First-principles data

rVV10 predicts that a Zr substitutional on Ti (ZrTi) in TiNi₂Te₃ [No. 11] (1 in 4) has a substitution energy E_sub of -0.36 eV.

PBEsol predicts that a Ge substitutional on Sn (GeSn) in RhSn₂ [No. 140] (1 in 16) has a substitution energy E_sub of 0.34 eV.

r2SCAN+SOC predicts that a Cu substitutional on Sn (CuSn) (site 1 of 2) in CdSn₃Te₄ [No. 123] (1 in 12) (remark: doubtful: it includes the strain energy of another functional's geometry) has a substitution energy E_sub of 0.62 eV.

MS0 predicts that As substituting for Si (next to 2 Ge and 2 Sn) in Sn3Ge3Si2 [Pmm2] (1 in 8) (remark: doubtful: it includes the strain energy of another functional's geometry) has a substitution energy E_sub of -0.01 eV.

r2SCAN gives Ge substituting for Sb in In4AlP3Sb2 [I-4m2] (1 in 6) a substitution energy E_sub of 0.84 eV.

SevenNet-l3i5 (machine-learned potential) predicts that a Nb substitutional on S (NbS) in BaMgS₂O₈ [No. 148] (1 in 8) has a substitution energy E_sub of -0.71 eV.

r2SCAN+rVV10 gives a Rh substitutional on Co (RhCo) (next to 1 Fe, 4 Sb and 3 Sc) in ScFeCo₂Sb₂ [No. 31] (1 in 8) (remark: doubtful: it includes the strain energy of another functional's geometry) a substitution energy E_sub of -0.90 eV.

rVV10 gives a Lu substitutional on Ti (LuTi) in 1T-TiS₂ [No. 164] (1 in 9) a substitution energy E_sub of -0.21 eV.